Computed values

compound; symmetry; system; theory; remark; specific surface energy [J/m^2]
In2GaTe3; I4/mmm; (100) surface, 4.3 Å film; PBEsol; -; 0.28
NiAlP; F-43m; (110) surface, 15.4 Å thick film; r2SCAN; -; 1.15
MgTi4Rh5; P4/mmm; (110) surface, 8.8 Å thick film; optPBE-vdW; doubtful: it includes the strain energy of another functional's geometry; 1.66
FePd3Cu; Cmcm; (110) surface, 7.6 Å thick film; EAM (force field); -; 1.81